An N atom (bonded to 1 N at 1.55 Å and 2 Si at 1.69 to 1.78 Å; 0.0 Å from the defect's centre; 5.3 Å into the amorphous Si3N4 from the interface) at an N dangling bond (backed by two Si) (charge +1; 5.3 Å into the amorphous Si3N4 from the interface) in a stack of SiO₂/Si₃N₄ (model 2) was studied in PBEsol ΔSCF on HSE06 geometries (remark: atoms' shifts narrowly missed their lab check; one small model of the interface), where its core-level N 1s binding-energy shift (relative to the mean line inside the amorphous Si3N4 without the defect) equals 1.97 eV, its initial-state part of the N 1s shift (relative to the mean line inside the amorphous Si3N4 without the defect) equals 2.24 eV and its final-state (screening) part of the N 1s shift (relative to the mean line inside the amorphous Si3N4 without the defect) equals -0.27 eV.

WSe₂ (2H, freestanding monolayer, 2% biaxial tension) with C in place of one Se atom was studied in hybrid DFT (HSE06) (remark: such values missed their lab check), where its transition level above valence band (0/-1) equals 1.36 eV, its transition level below conduction band (0/-1) equals 0.44 eV and its transition level relative to the vacuum level (0/-1) equals -4.21 eV.

Within LC-ωPBE-D3(BJ)/SMD//B3LYP-D4 with no outer waters, the reaction [Au(H₂O)₂]⁺ + CH₄N₂S ⇌ [Au(CH₄N₂S)(H₂O)]⁺ + H₂O in aqueous solution (ligand, in any protonation state: thiourea) (remark: the same calculation in ωB97M-V/SMD missed its lab check; the method's mean absolute error on like measurements is 8.8 log units) is found to have a log10 of the binding constant at 25 °C of 19.1.

A Ga atom (bonded to 4 O; 3.70 Å from the defect) at interstitial H (charge +1; as a hydroxyl; nearest metals Ga at 2.6 Å, Zn at 2.6 Å, Ga at 2.6 Å, Ga at 2.9 Å and Ga at 3.3 Å) in amorphous In-Ga-Zn oxide (In:Ga:Zn = 2:3:1) was studied in DFT (r2SCAN) (remark: such values missed their lab check; a learned potential made the glass), where its quadrupole coupling C_Q of ⁷¹Ga equals -8.8 MHz and its field-gradient asymmetry η equals 0.62.

Mn on Ni's site in NiSi2 (Fm-3m) was studied in DFT (PBEsol) (remark: not checked against measurements), where its relaxation volume equals -4.8 Å³, its slope of the formation energy with tensile biaxial strain in the (001) plane equals 27 meV/% and its slope of the formation energy with tensile strain under uniaxial stress along [100] equals 8 meV/%.

Within hybrid DFT (HSE06), the Va_Ga-Hᵢ complex in gallium arsenide (charge 0, spin 1, about Cs symmetry, nucleus: Ga with 4 As at 2.44 to 2.47 Å, 2.44 Å from the atom with the most spin, mean of 2 alike) (remark: the ground state is unsure; the isotropic part lacks core polarization) is found to have an isotropic ⁶⁹Ga hyperfine coupling a of -27.8 MHz and an axial ⁶⁹Ga hyperfine coupling b (A∥ = a + 2b) of 1.72 MHz.

Tetrakis(dimethylamido)zirconium adsorbed on a full inhibitor layer of butanethiol (bound by BuSH → C4H9* + S* + ½ H2; 2.7 per nm²), less one molecule per cell, on clean W(110) (lateral cell area 1.48 nm², under 10 Pa of gas) was studied in transition-state theory on r2SCAN+rVV10 (remark: not checked against measurements; its electronic state is in doubt; with estimated vibrations), where its log10 of the equilibrium fractional coverage by the intact molecule, ignoring reactions (250 °C) equals -5.2.

Within harmonic transition-state theory on RPBE//rev-vdW-DF2, the reaction Ru(Me-amd)2(CO)2* → Ru(Me-amd)2(CO)* + CO* on Ru(0001) precovered with 12.6 Si per nm² (1.59 nm² cell, Me-amd: N,N'-dimethylacetamidinate) (remark: the layer has a lower arrangement that the search missed; the surface itself rearranges; the layer rearranges into a lower form than its reference; the search may have missed a lower arrangement of the layer; DFT didn't follow the whole path; may be too fast, as any rise to the separated fragments isn't counted) is found to have a log10 of the reaction probability per collision from the gas (300 °C) of -27.9.

an isolated pair of neutral Mg and Sn atoms (lowest electronic state found) was studied in scalar-relativistic r2SCAN, where its highest occupied orbital energy (1.1 Å apart) equals -4.98 eV, its highest occupied orbital energy (1.2 Å apart) equals -4.80 eV, its highest occupied orbital energy (1.3 Å apart) equals -4.65 eV, its highest occupied orbital energy (1.4 Å apart) equals -4.81 eV, its highest occupied orbital energy (1.5 Å apart) equals -4.82 eV and its highest occupied orbital energy (1.6 Å apart) equals -4.84 eV.

The ligand transfer O* + BBr3 → O-BBr2* + Br*, which hands Br to a top Ga atom (originally bonded to 3 O) on bare β-Ga2O3(010) (1.37 nm² cell) was studied in RPBE//r2SCAN+rVV10 (remark: not checked against measurements; the surface is metastable, as it has a lower form), where its adsorption energy before reaction (negative if bound) equals -0.99 eV, its reaction energy (from the separated reactants to the product) equals -2.86 eV and its reaction energy (from the separated reactants to the product, at the best site found) equals -2.83 eV.

Within r2SCAN+rVV10 + SOC, Ta on W's site in free-standing monolayer 2H-WS2 (remark: a carrier spreads over the cell; such values missed their lab check) is found to have a transition level above valence band (0/-1) of 0.44 eV, a transition level below conduction band (0/-1) of 1.27 eV and a transition level relative to the vacuum level (0/-1) of -5.28 eV.

Within r2SCAN+rVV10, the band of the wag of SiH2 bonded to two O (mixed with the bend of OH bonded to Si; antisymmetric Si-O stretch of O bonded to two Si; one mode per cell) at the reacting site after the step O-H* + O-SiH3* → (O)2SiH2* + H2 (earlier: SiH3(NiPr2) binds at O-H and loses NiPr2 as HNiPr2) on SiO₂ (amorphous, surface OH: 4.1 nm⁻²) (simulation cell of 1.5 nm²) (remark: such values missed their lab check in r2SCAN+rVV10; one small patch, and a learned potential made the glass; the product may have lower forms) is found to have a harmonic wavenumber of 942 cm-1.